Computed values

Crystal & Case & Method & Remark & Result \\
\hline
a-In-Zn-O (cation ratio In:Zn = 1:1) & Zn atom (bonded to 4 O; 2.49 Å from the defect) at interstitial H (charge +1; as a hydroxyl; nearest metals Zn at 2.5 Å, Zn at 2.5 Å, In at 2.7 Å, In at 3.0 Å and In at 3.0 Å) & r2SCAN meta-GGA & such values missed their lab check; a learned potential made the glass & zinc-67 quadrupolar coupling C_Q -16.0 MHz; asymmetry η$_{Q}$ of the quadrupole coupling tensor 0.59 \\
a-In-Zn-O (cation ratio In:Zn = 1:3) & Zn atom (bonded to 4 O; 3.40 Å from the defect) at interstitial H (charge -1; as a hydroxyl; nearest metals In at 2.6 Å, Zn at 2.7 Å, In at 2.7 Å, Zn at 2.9 Å and Zn at 2.9 Å) & HSE06 on r2SCAN geometries & such values missed their lab check; a learned potential made the glass; it may ionize in a larger cell; metals trap two of the electrons, and in HSE06 such forms are almost never as stable as charge +1; includes a lasting rearrangement of the glass & zinc-67 quadrupolar coupling C_Q 21.1 MHz \\
non-crystalline In–Ga–Zn oxide with [In]:[Ga]:[Zn] = 1:1:4 & Zn atom (bonded to 4 O at 1.92 to 2.03 Å), quenched sample no. 6, free of defects & LAK on r2SCAN geometries & such values missed their lab check; a learned potential made the glass & zinc-67 quadrupolar coupling C_Q 18.5 MHz \\
amorphous In-Zn oxide (In:Zn = 1:2) & Zn atom (bonded to 4 O at 1.90 to 2.09 Å), defect-free, quenched sample 6 & LAK on r2SCAN geometries & such values missed their lab check; a learned potential made the glass & zinc-67 quadrupolar coupling C_Q 26.3 MHz \\
a-In-Zn-O (cation ratio In:Zn = 2:1) & Zn atom (neighbours O at 1.97, 2.00 and 2.03 Å; H at 1.62 Å; nearest metal Zn at 2.70 Å; 1.62 Å from the defect) at an O vacancy holding one H (charge -1; as H on metal; the missing O was bonded to 2 In and 2 Zn; nearest metals Zn at 2.1 Å, Zn at 2.2 Å, In at 2.5 Å, In at 2.5 Å and In at 3.2 Å) & r2SCAN meta-GGA & such values missed their lab check; a learned potential made the glass; the structure isn't a minimum in HSE06; it may ionize in a larger cell; metals trap two of the electrons, and in HSE06 such forms are almost never as stable as charge +1; includes a lasting rearrangement of the glass & zinc-67 quadrupolar coupling C_Q -18.4 MHz; asymmetry η$_{Q}$ of the quadrupole coupling tensor 0.60 \\
non-crystalline In–Ga–Zn oxide with [In]:[Ga]:[Zn] = 1:4:1 & Zn atom (bonded to 4 O and 1 H; to 4 O without the defect; 1.86 Å from the defect) at interstitial H (charge -1; as H on metal; nearest metals Ga at 1.7 Å, Zn at 1.9 Å, Zn at 2.6 Å, Ga at 3.1 Å and Ga at 3.3 Å) & LAK on r2SCAN geometries & such values missed their lab check; a learned potential made the glass; usually not the lowest form at this charge & zinc-67 quadrupolar coupling C_Q -21.1 MHz \\
a-In-Zn-O (cation ratio In:Zn = 1:5) & Zn atom (bonded to 4 O; 3.93 Å from the defect) at an O vacancy holding two H (charge +2; as one H on metal and a hydroxyl; the missing O was bonded to 2 In and 2 Zn; nearest metals Zn at 1.9 Å, Zn at 1.9 Å, In at 2.6 Å, In at 2.9 Å and Zn at 3.3 Å) & LAK on r2SCAN geometries & such values missed their lab check; a learned potential made the glass & zinc-67 quadrupolar coupling C_Q -7.8 MHz \\
non-crystalline In–Ga–Zn oxide with [In]:[Ga]:[Zn] = 3:1:1 & Zn atom (bonded to 4 O; 3.61 Å from the defect) (the lower in coupling of 2 such) at an O vacancy holding two H (charge +2; as one H on metal and a hydroxyl; the missing O was bonded to 3 In and 1 Zn; nearest metals In at 2.1 Å, In at 2.2 Å, Zn at 2.7 Å, In at 2.7 Å and Zn at 2.9 Å) & r2SCAN meta-GGA & such values missed their lab check; a learned potential made the glass & zinc-67 quadrupolar coupling C_Q -32.3 MHz; asymmetry η$_{Q}$ of the quadrupole coupling tensor 0.00 \\